Computed values

| Crystal | Symmetry | Theory | Remark | B0 [GPa] |
|---|---|---|---|---|
| Ir2SrSi2 | I4/mmm | DFT-HSE06 | - | 123 |
| In2Pd | Fm-3m | DFT-r2SCAN | - | 90 |
| Hg3MgSeTe3 | R3m | DFT-PBEsol | - | 39 |
| KRbMg2Ag2Te4 | C222 | SevenNet-l3i5+D3(BJ) (machine-learned potential) | - | 24 |
| TiCu2As2 | P-3m1 | DFT-PBEsol | - | 124 |
| AuNb7 | P4/mmm | optPBE-vdW | - | 174 |
| CdMgRb2As2 | P-4m2 | BEEF-vdW | - | 22 |
| ZnLi2Cl2Br2 | Cmmm | PET-MAD-S 1.6 (machine-learned potential) | - | 27 |
| Zn3Al | I4/mmm | HSEsol | - | 83 |
| B3N2P | C222 | GFN1-xTB (tight binding) | - | 272 |
| ZrMg2S2O2 | Cm | DFT-PBEsol | - | 86 |
| In2AgZr | P4/mmm | MACE-MPA-0 (machine-learned potential) | - | 87 |
| Mg2Au2Sr3P4 | P-3m1 | DFT-PBEsol | - | 66 |
| Al3RhMg3Si2 | P-62m | DFT-PBEsol | - | 90 |
| B4P2AsSb | P3m1 | GFN1-xTB (tight binding) | - | 151 |
| Zn3Cd2MgSe6 | P3m1 | PET-MAD-S 1.6 (machine-learned potential) | - | 53 |
| anti-Ruddlesden-Popper Sr4Sb2O | I4/mmm | DFT-r2SCAN | - | 45 |
| TaCuAg2Te4 | P-42m | PET-OMAD-S (machine-learned potential) | - | 22 |
| ZnNb | P21/m | PET-MAD-S 1.6 (machine-learned potential) | - | 144 |
| In6ZnGeN8 | P-42m | PET-OMAD-S (machine-learned potential) | - | 137 |
| ZrVAg | P4/nmm | PET-OMAD-S (machine-learned potential) | - | 116 |
| IrTi2B2 | P4/mbm | SevenNet-0 (machine-learned potential) | doubtful: it relaxed to a cell whose proportions differ from the given one's by over 8% | 259 |
| AlWMo2 | Fm-3m | EAM (force field) | - | 189 |
| Zn2CaTeO6 | R3 | DFT-PBEsol | - | 135 |